Simulation summary

interphase-boundary diffusion of Si along coincidence-matched Rh(111)/Al-terminated α-Al2O3(0001), matched at 3:1 surface cells, rotated by 30°, Al2O3 strained by -2.2% and -2.2%
functional: r2SCAN
remark: this method missed its lab check; an idealized interface; the cell's two interfaces act on each other across the thin layer
vacancy-mediated migration barrier of substitutional Si on Rh sites along [-101], as an Si–vacancy pair: 1.09 eV
vacancy-mediated migration barrier of substitutional Si on Rh sites along [1-21], as an Si–vacancy pair: 1.09 eV
Si interstitial/interstitialcy migration energy, [-101] direction: 2.38 eV
Si interstitial/interstitialcy migration energy, [1-21] direction: 2.38 eV